DFT results

Within r2SCAN+rVV10, a free-standing (101) film of 3 cation layers cut from polar orthorhombic (Pca21) HfO2 (polar axis c, bare, faces named by its polarization as cut) (remark: not checked against measurements; the film left that phase as it relaxed, and what it became depends on the search; the k-mesh can miss a band edge) is found to have an ionization energy at the positive polar face of 7.14 eV, an ionisation energy I of the surface with negative bound charge of 7.14 eV, an electron affinity (positive polarization face) of 3.18 eV, an Eea (negatively polarised face) of 3.18 eV and a computed energy gap (counting any surface states) of 3.96 eV.
Within one-shot HSE06 on r2SCAN+rVV10 orbitals and geometries, a vacuum-separated ZrO2 (112) slab containing 8 cation planes and constructed from the tetragonal structure (space group P42/nmc) (indices for (a, b, c) = (3.6, 3.6, 5.2) Å, 2 H2O(ads) per 37 Å² on each side) (remark: not checked against measurements; it may have no barrier to the lower form; sensitive to the arrangement of H; only metastable; the k-mesh can miss a band edge) is found to have a mean ionization potential (IP) of the top and bottom surfaces of 7.72 eV, an electron affinity χ (two-surface average) of 1.75 eV and a computed energy gap (counting any surface states) of 5.97 eV.
an m-Hf0.5Zr0.5O2 (011) slab in vacuum (P21/c, 8 cation layers) (cations ordered in alternating Hf and Zr planes, 1 H2O per surface, in-plane cell area 38 Å²) was studied in one-shot HSE06 on r2SCAN+rVV10 orbitals and geometries (remark: not checked against measurements; sensitive to the arrangement of H; the k-mesh can miss a band edge), where its mean ionization potential (IP) of the top and bottom surfaces equals 6.94 eV, its electron affinity χ (two-surface average) equals 1.35 eV and its computed energy gap (counting any surface states) equals 5.59 eV.